Simulation summary

HSE06 at r2SCAN's lattice run on cubic diamond (carbon), nitrogen substitutional paired with a sulfur substitutional (NC–SC), charge state +1, C_3v symmetry finished: mean distance from N to 3 C neighbours (for the defect's N) = 1.443 Å, mean distance from S to 3 C neighbours (for the defect's S) = 1.677 Å